Simulation summary

DFT (PBEsol) run on (010)-oriented ordered Hf0.5Ti0.5Ge surface (space group #38), film thickness 5.7 Å finished: surface energy σ = 1.80 J m-2
DFT (PBEsol) run on (11-20)-oriented Al2InScN4 surface (space group #156), film thickness 8.3 Å finished: surface energy σ = 1.55 J m-2
WC run on (11-20)-oriented CoLiO2 surface (space group #186), film thickness 4.3 Å (remark: doubtful: it includes the strain energy of another functional's geometry) finished: surface energy σ = 2.23 J m-2
DFT (PBEsol) run on (11-20)-oriented WC-type VN surface, film thickness 5.4 Å finished: surface energy σ = 3.61 J m-2
vdW-DF-cx run on (010)-oriented TaTiSi2 surface (space group #187), film thickness 4.4 Å (remark: doubtful: it includes the strain energy of another functional's geometry) finished: surface energy σ = 2.32 J m-2
DFT (PBEsol) run on (10-10)-oriented TiWN2 surface (space group #164), film thickness 9.9 Å (remark: doubtful: it includes the strain energy of another functional's geometry) finished: surface energy σ = 1.53 J m-2
PET-OMAD-S (machine-learned potential) run on (100)-oriented CuLiBr2 surface (space group #31), film thickness 4.0 Å finished: surface energy σ = 0.13 J m-2
DFT (PBE) run on VO2(R), (100)-oriented surface, film thickness 6.9 Å finished: surface energy σ = 0.54 J m-2
DFT (PBE) run on NbTiO4 (space group Cmmm), (100) surface, 13.4 Å film finished: surface energy σ = 0.54 J m-2
PET-OMAD-S (machine-learned potential) run on Hg2Zn3S4Se (space group Imm2), (010) surface, 4.0 Å film finished: surface energy σ = 0.29 J m-2
DFT (PBE) run on (10-10)-oriented ZrHf2CN2 surface (space group #164), film thickness 5.6 Å (remark: doubtful: it includes the strain energy of another functional's geometry) finished: surface energy σ = 2.86 J m-2
MACE-MPA-0 (machine-learned potential) run on (11-20)-oriented PtSeTe surface (space group #156), film thickness 9.8 Å finished: surface energy σ = 0.72 J m-2
PET-OMAD-S (machine-learned potential) run on (110)-oriented rock-salt PbSe surface (space group #225), film thickness 8.6 Å finished: surface energy σ = 0.33 J m-2
DFT (PBE) run on (100)-oriented FeCo surface (space group #12), film thickness 16.9 Å finished: surface energy σ = 2.53 J m-2
MACE-MPA-0+D3(BJ) (machine-learned potential) run on (100)-oriented ordered Sn0.5Si0.5O2 surface (space group #113), film thickness 8.9 Å finished: surface energy σ = 1.27 J m-2
MACE-MPA-0 (machine-learned potential) run on altaite (PbTe), (001)-oriented surface, film thickness 12.9 Å finished: surface energy σ = 0.14 J m-2